Simulation summary

With hybrid DFT (HSE06), we obtain for a B interstitial defect (B_i) in monoclinic HfO2 (charge -2, spin 1/2, about C1 symmetry, nucleus: Hf with 7 O at 2.12 to 2.34 Å and 1 B at 2.26 Å, 2.26 Å from the atom with the most spin) (remark: hardly checked against measurements for such a metal; this charge is never the stable one; the orbital term is left out, and may be large; the isotropic part lacks core polarization) a ¹⁷⁷Hf isotropic hyperfine parameter a_iso of 11.5 MHz and a dipolar ¹⁷⁷Hf hyperfine coupling constant T (A∥ = a_iso + 2T) of 2.62 MHz.